DFT results

crystal; space group; method; magnetization M [μB/atom]
Cu3ZnFe8O16; P1; r2SCAN+U; 0.46